Computed values

When NaZr2N3 (space group P-3m1) is calculated with DFT-r2SCAN, the theoretical band gap is 2.2 eV.